- delafossite cuprous aluminate (No. 166), P_Cu center, 1 of 13 replaced: sX-LDA (remark: doubtful) theoretical widest gap near the Fermi level 1.610 eV
- herzenbergite (tin monosulfide): GW (G0W0@r2SCAN) theoretical widest gap near the Fermi level 1.326 eV, theoretical gap between filled and empty levels 1.326 eV [measured: band gap 1.1 eV]